{"compound": "Al(Me-amd)(C2H5)2 on RhAl(110) terminated by both Al and Rh", "system": "Me-amd: N,N'-dimethylacetamidinate", "method": "rev-vdW-DF2", "Al-N bond length within the adsorbate [Å]": 2.16, "longest C-N bond length within the adsorbate [Å]": 1.49}